Computed values

OH-terminated α-cristobalite SiO2(101) with 4.9 single Si-OH groups per nm², band of the O-H stretch of hydrogen-bonded OH bonded to Hf and Si (one mode per cell) at the reacting site before the step O-HfCl3* + MeNH2 → O-HfCl2(NHMe)* + HCl (earlier: HfCl4 binds at O-H and loses Cl as HCl), 1.6 nm² cell | r²SCAN+rVV10 (remark: such values missed their lab check in r2SCAN+rVV10) | harm. freq.: 3537 1/cm | harmonic frequency ω of the deuterated analog (D for H): 2576 1/cm